crystal	system	theory	stockholder (Hirshfeld) charge on Fe [e]	lowest carbonyl ligand Hirshfeld charge q(CO) [e]	most positive Hirshfeld charge on a single CO ligand [e]	Hirshfeld partial charge on NMe3 [e]	Hirshfeld ρ_s(Fe)	minimum Hirshfeld spin population on a single CO ligand
gaseous Fe(CO)4(NMe3)⁺	doublet, cation of: tetracarbonyl(trimethylamine)iron	ωB97X-D3(BJ)	0.06	0.12	0.15	0.40	0.91	0.00